First-principles data

r²SCAN+rVV10 gives interstitial Ag in MgHg2Te3 [Cc] a change of the cell's net moment with one Ag atom added of 0.00 μB.